Ge₂Te₅V₂ in P3̄m1, #164, P3̄m1 ordered phase, 0% dissimilar pairs; DFT-PBEsol (remark: doubtful: it includes the strain energy of another functional's geometry); energy relative to the P3̄m1 ordering with 29% unlike pairs 37.55 meV/atom
Ge₂Sc₂Te₅ in P3m1, #156, P3m1 ordered phase, 14% dissimilar pairs; PET-OMAD-S (machine-learned potential) (remark: doubtful: it includes the strain energy of another functional's geometry); energy relative to the P3̄m1 ordering with 29% unlike pairs 5.223 meV/atom
Hg₂Sb₂Te₅ in P3̄m1, #164, P3̄m1 ordered phase, 43% dissimilar pairs; DFT (LDA) (remark: doubtful: it includes the strain energy of another functional's geometry); energy relative to the P3̄m1 ordering with 29% unlike pairs 21.43 meV/atom
Au₂Ge₂Te₅ in P3̄m1, #164, P3̄m1 ordered phase, 0% dissimilar pairs; vdW-DF2 (remark: doubtful: it includes the strain energy of another functional's geometry); energy relative to the P3̄m1 ordering with 29% unlike pairs -3.186 meV/atom